Calculated properties

dissociation of adsorbed AlH(CH3)Cl into adsorbed AlHCl and CH3 on Al/Cu-terminated η2-CuAl(001) (axis setting b < c < a); rev-vdW-DF2; Al-C separation at the saddle point for the dissociating bond: 3.28 Å; absolute value of the transition-state imaginary frequency, frozen slab: 36 cm^-1; net adsorbate charge at the transition state from Bader analysis: -1.36 e; ΔZPE‡ (forward): -0.02 eV
reaction Al(C2H5)3* → Al(C2H5)2* + C2H5* on Al/Ni-terminated NiAl(110) precovered with 2.4 dmap per nm², 1.64 nm² cell, dmap: 1-dimethylamino-2-propoxide; rev-vdW-DF2 (remark: the layer has a lower arrangement that the search missed; the saddle has no imaginary mode on a rigid slab); Al-C separation at the saddle point for the dissociating bond: 2.60 Å; net adsorbate charge at the transition state from Bader analysis: 0.12 e; ΔZPE‡ (forward): 0.06 eV